First-principles data

r²SCAN+rVV10 gives a 4-atom Mo cluster on bare monoclinic ZrO2(-111) (lowest heaped or upright form) a shortest Mo-Mo distance within the cluster of 2.19 Å, a shortest distance to a surface O atom of 2.13 Å, a net Bader charge on the cluster of 0.70 e, a net Hirshfeld spin moment on the cluster of 1.7 μB and an adhesion energy against the free cluster frozen in this shape (positive if bound) of 6.40 eV.